Computed values

FePtNi₂ [P4mm] was studied in EAM (force field), where its single-crystal elastic constant C44 equals 99.87 GPa, its Voigt-Reuss-Hill Poisson ratio ν_VRH equals 0.368, its longitudinal sound speed in the polycrystalline material equals 4.300 km s⁻¹, its vt (polycrystal) equals 1.966 km s⁻¹ and its θD from the mean sound velocity equals 290.3 K.
Measurements on InSb (F-43m) find a longitudinal speed of sound of 3.8 km/s, a transverse speed of sound of 1.91 km/s (293 K) and a Debye temperature of 200 K (calorimetric, limit at 0 K). Measurements on InSb (sphalerite, F-43m) find a Poisson's ratio of 0.27. Measurements on InSb (zincblende, F-43m) find a Knoop hardness of 223 kgf/mm² (300 K). wurtzite InSb [P63mc] was studied in PET-MAD-S 1.6+D3(BJ) (machine-learned potential), where its single-crystal elastic constant C44 equals 16.38 GPa, its Voigt-Reuss-Hill Poisson ratio ν_VRH equals 0.304, its hardness (Vickers, empirical estimate) equals 3.067 GPa, its longitudinal sound speed in the polycrystalline material equals 3.556 km s⁻¹, its vt (polycrystal) equals 1.886 km s⁻¹ and its θD from the mean sound velocity equals 193.0 K.
Experimentally, Pd (Fm-3m) has a C44 of 71.7 GPa (single crystal), a Poisson's ratio of 0.394 (fcc), a longitudinal speed of sound of 4372 m/s (polycrystal, 293 K), a transverse speed of sound of 1932 m/s (polycrystal, 293 K) and a Debye temperature of 274 K (fcc). fcc Pd was studied in DFT (PBEsol), where its single-crystal elastic constant C44 equals 78.85 GPa, its Voigt-Reuss-Hill Poisson ratio ν_VRH equals 0.381, its longitudinal sound speed in the polycrystalline material equals 4.811 km s⁻¹, its vt (polycrystal) equals 2.113 km s⁻¹ and its θD from the mean sound velocity equals 290.7 K.
In₃Sb₂As [I4̄m2] was studied in DFT (PBE), where its single-crystal elastic constant C44 equals 26.53 GPa, its Voigt-Reuss-Hill Poisson ratio ν_VRH equals 0.281, its hardness (Vickers, empirical estimate) equals 3.098 GPa, its longitudinal sound speed in the polycrystalline material equals 3.539 km s⁻¹, its vt (polycrystal) equals 1.954 km s⁻¹ and its θD from the mean sound velocity equals 199.8 K.